hydroxylated monoclinic HfO2(-111), with 2.3 terminal OH and 2.3 bridging OH per nm², surface Hf atom (bonded to 5 O, and to C of the adsorbate; 1.8 Å below the adsorbate-free surface's top heavy atom) beside intact adsorbed CH2, coverage 0.76 per nm² by PBEsol ΔSCF on r2SCAN+rVV10 geometries (remark: its lab check passed, but had no case like this; its calibration, in a metal, may not carry over; at best metastable, as a reacted form is lower; a bond of the surface opens; less sure for a transition metal in a compound) => core-level Hf 4f7/2 binding energy (from the vacuum level of the adsorbate-free surface, calibrated to one measured line) 20.75 eV